Simulation summary

With r²SCAN, we obtain for an ultrathin sheet of ordered MoS<sub>1.5</sub>Se<sub>0.5</sub> [C2/m] (3-layer) (remark: doubtful) an ionization energy of 5.2 eV.
Calculations on the Ag2 Al1 Cu2(11-20) surface [R3m] (8.4 Å thick) with PBE yield an electron work function of 4.3 eV.
With RPBE, we obtain for zinc-blende MgSe [F-43m] a computed bandgap of 2.9 eV. In the lab, it shows a band gap of 4.0 eV (zincblende).
Calculations on a (001)-oriented film of silicon dioxide (around 8 angstroms thick, outermost silicon swapped out for hafnium) with r²SCAN yield an ionization energy of 2.7 eV.
Calculations on Ca2ZrTiO6 [C2/m] with HSE06 yield a computed bandgap of 4.3 eV.
Calculations on ordered CoSi<sub>0.25</sub>Ge<sub>0.75</sub> [R3] with vdW-DF-cx yield an enthalpy of formation of -0.3 eV/atom.
Calculations on the Ag1 F2 Li1(100) surface [Pmn2<sub>1</sub>] (6.3 Å thick) with rSCAN yield an electron affinity (EA) of 4.5 eV.
Calculations on the (110) surface of diaspore (HAlO2) [Pnma] (5.5 Å film) with PBE+D4 (remark: doubtful: the cells may differ in a second way, such as a distortion that only some of them made, so their differences needn't come from the stated change) yield an electron affinity (EA) of 3.5 eV.
With r²SCAN, we obtain for the Cd<sub>In</sub> defect in blue gold (AuIn<sub>2</sub>) (1/16 substitution) (remark: doubtful) a near-Fermi-level density of states (DOS, window half-width ≈ 0.4 eV) of 0.309 states/eV per atom.
Calculations on the As<sub>S</sub> defect in a sheet of Mo1 S1 Se1 (25% As substitution) with PBEsol (remark: doubtful) yield an electron work function of 5.2 eV.
With PBE, we obtain for the N<sub>O</sub> defect (site 2 of 4) in La1 O8 Ta2 Y1 [P2] (1/16 substitution) a computed max. energy gap near E<sub>F</sub> of 2.390 eV and a computed ε(lowest unoccupied) − ε(highest occupied) of 0.566 eV.
Calculations on the neutral H<sub>i</sub> defect in ordered Sc<sub>0.4</sub>In<sub>0.4</sub>Al<sub>0.2</sub>N [R3m] (40-atom supercell, referenced to the pure elements) with r²SCAN yield a ΔE<sub>f</sub> of 2.3 eV.
Calculations on As1 Ga3 P2 [Cmc2<sub>1</sub>] with PBEsol yield a V/N of 21 Å³/atom.
With PBEsol, we obtain for the Ge2 Mo1 Si2 Ta1(100) surface [C2/m] (12.2 Å thick) a near-Fermi-level density of states (DOS, window half-width ≈ 0.2 eV) of 0.588 states/eV per atom.
With r2SCAN+D3(BJ), we obtain for a sheet of GeAsSe [Pnna] (3 layers) a mean nearest-neighbor separation of 2.391 Å, a distance between the outermost atomic planes of 15.35 Å and an average spacing between adjacent layers of 5.994 Å.
Calculations on a (100)-oriented film of gallia (thickness ≈ 12 Å) with HSE06 yield an electron affinity (EA) of 4.5 eV.
Calculations on the (110) surface of MnS [Fm-3m] (10.1 Å film) with PBE yield a magnetic moment per atom of 1.8 μB/atom.
Calculations on La substituting for Sc in double perovskite Ba2ScNbO6 [Fm-3m] (1 in 4) with r²SCAN (remark: doubtful) yield a substitution energy E<sub>sub</sub> of 2.3 eV.
Calculations on ordered Mg<sub>0.5</sub>Zn<sub>0.5</sub>O [Cmmm] with PBE yield a V/N of 13 Å³/atom.
With PBE, we obtain for ordered Hf<sub>0.4</sub>Zr<sub>0.2</sub>Ti<sub>0.4</sub>N [I4/mmm] a near-Fermi-level density of states (DOS, window half-width ≈ 0.4 eV) of 0.375 states/eV per atom.
Calculations on the (010) surface of Si2N2O [Cmc21] (11.0 Å film) with PBEsol yield an electron affinity (EA) of 3.5 eV.
Calculations on a (110) film of NiAl (about 12 Å thick) with PBE yield an electron work function of 4.8 eV.
Calculations on the Bi<sub>Si</sub> defect in zincblende Si<sub>0.5</sub>Ge<sub>0.5</sub> [F-43m] (1/27 substitution) with PBEsol yield a substitution energy E<sub>sub</sub> of 1.4 eV.
With r2SCAN+D4, we obtain for the P<sub>Se</sub> defect in Bi1 Sb3 Se1 Te5 [R3m] (1/4 substitution) (remark: doubtful: it includes the strain energy of another functional's geometry) a substitution energy E<sub>sub</sub> of 1.3 eV.
With WC, we obtain for the (110) surface of zinc-blende GaP [F-43m] (11.7 Å film) an electron affinity (EA) of 4.1 eV. In the lab, it shows an electron affinity of 3.45 eV (single crystal, (110) face, cleaved surface, approximate preliminary value, photoemission).
Calculations on an ultrathin sheet of antimony tritelluride with LAK yield an electron affinity (EA) of 4.1 eV.
Calculations on the F<sub>O</sub> defect in manganese monoxide [R-3m] (+4.5% biaxial strain in the (0001) plane, 1/16 doping) with r2SCAN+rVV10 (remark: doubtful) yield a total spin magnetic moment of the cell of 0.000 Bohr magnetons and a largest atomic spin magnetic moment of 4.225 Bohr magnetons.
With r2SCAN+rVV10, we obtain for N2 Ti1 V1 W2 [Imm2] a near-Fermi-level density of states (DOS, window half-width ≈ 0.2 eV) of 0.455 states/eV per atom.
With PBE+D3(BJ), we obtain for an ultrathin sheet of Cd2 Cl6 Mg1 [P-31m] (2-layer) an electron affinity (EA) of 4.0 eV.
Calculations on the C1 Ge2 Si2 Sn1(010) surface [Imm2] (3.9 Å thick) with PET-OMAD-S (machine-learned potential) yield a surface energy γ of 0.8 J/m^2.
With HSE06@PBE, we obtain for F3 Ge1 Tl1 [P2<sub>1</sub>/m] a computed bandgap of 4.2 eV.
Calculations on the (10-10) surface of Al6SbP2As3 [P31m] (6.0 Å film) with HSE06@PBE yield an ionization energy of 5.8 eV.